Formula & Symmetry & Theory & Result \\
\hline
CeYNi$_{2}$Bi$_{2}$ & P$\bar{4}$m2, tetragonal & PET-OMat-S (machine-learned potential) & lowest zone-centre optic mode frequency (negative when imaginary) 67.25 cm-1 \\
ordered Cd$_{0.875}$Zn$_{0.125}$S$_{0.75}$Se$_{0.25}$ & P3m1, trigonal & SevenNet-0 (machine-learned potential) & cell volume per atom 26.4 Å3/atom \\